| formula | space group | system | theory | remark | energy of formation [eV] |
|---|---|---|---|---|---|
| Hf$_{2}$Zr$_{2}$C$_{3}$N | R3m, rhombohedral | point defect $\mathrm{Vac_{C}}^{×}$ (next to 3 Hf and 3 Zr), supercell size: 32 atoms, reference: pure elements | DFT (r2SCAN) | - | 2.06 |
| Si2GeO6 | C2 | neutral Cu interstitial, 54-atom cell, from the pure elements | DFT (r2SCAN) | doubtful | 4.56 |
| TaNbP2 | Imm2 | neutral Ta vacancy, 36-atom cell, from the pure elements | SCAN | doubtful: it includes the strain energy of another functional's geometry | 4.45 |
| Si4GeC3 | P-43m | neutral Si-on-C antisite, 32-atom cell, from the pure elements | DFT (r2SCAN) | - | 0.89 |
| K$_{4}$ZnAs$_{2}$ | R$\bar{3}$m, rhombohedral | point defect $\mathrm{As_{Zn}}^{×}$, supercell size: 28 atoms, reference: pure elements | DFT (r2SCAN) | doubtful: it includes the strain energy of another functional's geometry | 0.67 |
| YCI | C2/m | neutral Y vacancy, 24-atom cell, from the pure elements | r²SCAN+rVV10 | doubtful: it includes the strain energy of another functional's geometry | 4.26 |
| wurtzite ZnS | P6$_{3}$mc, hexagonal | point defect $\mathrm{Vac_{S}}^{×}$, sulfur-rich, 36 atoms/cell | PET-OMAD-S (machine-learned potential) | - | 3.67 |
| Mg$_{3}$CdZn$_{2}$O$_{6}$ | P3m1, trigonal | point defect $\mathrm{Vac_{Mg}}^{×}$ (site 2 of 3), supercell size: 36 atoms, reference: pure elements | DFT (r2SCAN) | - | 9.26 |